Relaxed structures from a DFT study of Ni at the Σ3 (112)[1-10] symmetric tilt grain boundary in fcc Al

They can include metastable forms and reference structures, such as a clean host or a free molecule. Learned potentials proposed many of the starting structures, and made any amorphous part.

A slab (Al128Ni), relaxed in r2SCAN with the first 16 atoms held:
129
Lattice="5.6493 6.9189 0 -5.6493 6.9189 0 0 0 38.37" pbc="T T F"
Al -4.946 6.521 17.915
Al -2.121 6.521 17.915
Al 0.703 6.521 17.915
Al 3.528 6.521 17.915
Al -0.709 1.93 18.584
Al -3.533 8.849 18.584
Al -0.709 8.849 18.584
Al 2.116 8.849 18.584
Al -3.533 4.887 19.699
Al -0.709 4.887 19.699
Al 2.116 4.887 19.699
Al -0.709 11.806 19.699
Al -2.121 2.717 20.74
Al 0.703 2.718 20.74
Al -2.121 9.636 20.74
Al 0.703 9.636 20.74
Al 0.653 8.848 6.384
Al 3.623 8.848 6.386
Al 0.767 2.069 6.462
Ni 2.138 7.01 6.506
Al -2.142 8.99 6.463
Al 2.134 4.5 7.03
Al -0.736 4.218 7.215
Al -0.634 11.14 7.215
Al 2.141 11.107 7.217
Al -4.867 6.536 7.921
Al -2.157 6.535 7.926
Al 0.534 6.521 8.052
Al 3.739 6.52 8.054
Al 2.14 8.759 8.794
Al -0.66 1.955 8.89
Al -3.509 8.891 8.868
Al -0.71 8.874 8.89
Al -2.111 4.223 9.686
Al 0.743 4.258 9.65
Al 0.742 11.141 9.685
Al -2.115 11.176 9.653
Al 4.994 6.55 10.498
Al -3.511 6.563 10.456
Al -0.719 6.552 10.501
Al 2.135 6.552 10.497
Al 0.729 1.94 11.302
Al 0.725 8.848 11.291
Al 3.543 8.848 11.289
Al -2.108 8.858 11.303
Al -0.695 4.248 12.112
Al 2.127 4.255 12.108
Al -0.699 11.165 12.11
Al 2.129 11.165 12.116
Al -4.931 6.55 12.942
Al -2.116 6.55 12.941
Al 0.712 6.554 12.936
Al 3.541 6.554 12.938
Al -0.702 1.933 13.74
Al -3.523 8.853 13.748
Al -0.698 8.851 13.743
Al 2.124 8.854 13.745
Al -2.115 4.238 14.559
Al 0.709 4.24 14.553
Al -2.115 11.159 14.555
Al 0.708 11.158 14.561
Al -3.53 6.54 15.405
Al -0.703 6.542 15.408
Al 2.12 6.541 15.404
Al 4.944 6.542 15.409
Al 0.706 1.927 16.171
Al -2.119 8.846 16.172
Al 0.705 8.846 16.171
Al 3.529 8.847 16.172
Al -0.702 4.225 16.988
Al 2.122 4.228 16.988
Al -0.705 11.145 16.988
Al 2.121 11.146 16.992
Al -3.532 7.296 21.242
Al -0.709 7.296 21.246
Al 2.116 7.296 21.243
Al 4.941 7.296 21.241
Al -2.123 5.057 22.188
Al 0.701 5.057 22.188
Al 3.526 5.057 22.187
Al 0.702 11.976 22.188
Al -0.709 2.74 23.097
Al 2.116 2.739 23.097
Al -0.708 9.658 23.098
Al 2.116 9.659 23.098
Al -4.943 7.353 23.782
Al -2.119 7.352 23.783
Al 0.705 7.352 23.783
Al 3.53 7.352 23.782
Al -3.529 5.066 24.641
Al -0.705 5.065 24.641
Al 2.12 5.066 24.641
Al -0.703 11.986 24.641
Al -2.116 2.758 25.51
Al 0.708 2.757 25.509
Al -2.116 9.677 25.509
Al 0.708 9.678 25.509
Al -3.526 7.377 26.264
Al -0.702 7.377 26.264
Al 2.123 7.377 26.264
Al 4.948 7.378 26.264
Al -2.105 5.065 27.093
Al 0.719 5.065 27.092
Al 3.544 5.065 27.092
Al 0.72 11.985 27.092
Al -0.693 2.766 27.959
Al 2.131 2.766 27.958
Al -0.693 9.685 27.958
Al 2.132 9.685 27.959
Al -4.925 7.376 28.697
Al -2.101 7.376 28.698
Al 0.725 7.376 28.698
Al 3.549 7.377 28.698
Al -3.508 5.066 29.512
Al -0.684 5.066 29.512
Al 2.141 5.065 29.511
Al -0.683 11.985 29.512
Al -2.105 2.748 30.48
Al 0.721 2.749 30.479
Al -2.104 9.667 30.479
Al 0.721 9.667 30.479
Al -3.51 7.362 31.153
Al -0.685 7.362 31.154
Al 2.139 7.361 31.153
Al 4.963 7.362 31.153
Al -2.098 5.106 31.948
Al 0.728 5.104 31.947
Al 3.553 5.104 31.947
Al 0.727 12.023 31.949
